## Zr4Nb4AlGa3 [Amm2]
PET-MAD-S 1.6 (machine-learned potential) results
remark: doubtful: the cell and its end members may not have kept one structure
alloy formation enthalpy from the I4/mmm parent compounds ZrNbGa and ZrNbAl: -1.683 meV/atom

## Sr2MgSb2 [Cmc21], [001] axis strained uniaxially by -2.4%
GGA-PBEsol results
softest optical mode frequency at q = 0 (negative if unstable): 60.22 cm-1